{"formula": "Ti2ON2(010)", "sg": "P1", "xc": "r2SCAN+rVV10", "surface energy per unit area [J/m²]": 1.7}
{"formula": "kyawthuite (BiSbO4)", "xc": "Slack's formula on r2SCAN's elastic constants", "Slack-model lattice thermal conductivity κL at 300 K [W/m·K]": 8.37}